First-principles data

With DFT-PBEsol, we obtain for trigonal MgTlO6I (No. 149) an elastic constant C44 of 38.99 GPa, a VRH Poisson's ratio of 0.318, a longitudinal sound velocity vl (polycrystalline) of 5.262 km s⁻¹, a polycrystalline shear wave velocity of 2.717 km s⁻¹ and a ΘD (elastic) of 393.5 K.